When the lutetium gallium oxide LuGaO₃ [P6₃cm] is calculated with an optimally tuned hybrid (PBE-based), the tuned fraction of short-range exact exchange is 28.4 % and the spread of the WF selected for tuning is 1.13 Å².
We ran r²SCAN+rVV10 on a (010)-oriented surface of indium gallium sulfide InGaS₃ [Cmc2₁] and found that its surface energy σ is 0.1 J/m2.
When the thorium copper germanide ThCu₂Ge₂ [I4/mmm] is calculated with r2SCAN meta-GGA, the magnetic moment per atom is 0.0 μB/atom.
We ran DFT (PBEsol) on the ruthenium germanide Ru₃Ge [P4/mmm] and found that its G is 152 GPa and its tensile modulus is 388 GPa.
We ran r2SCAN meta-GGA on a (112)-oriented surface of MgGaAl intermetallic [Pnma] and found that its surface energy σ is 0.8 J/m2.
When the scandium titanium oxide Sc₂Ti₂O₇ [Fd3̄m] is calculated with r2SCAN meta-GGA, the r2SCAN electronic dielectric constant is 5.89.
We ran r²SCAN+rVV10 on Sr₂CuCrO₃S [P4/nmm] and found that its magnetic moment per atom is 0.0 μB/atom.
When Li₂GaBS₄ [I4̄] is calculated with G0W0 from r²SCAN (with r²SCAN's spin-orbit coupling added), the computed spin-orbit-corrected G0W0 minimum direct gap is 4.72 eV and the lowest direct bandgap relative to the fundamental bandgap (one-shot GW with spin-orbit interaction) is 0.00 eV.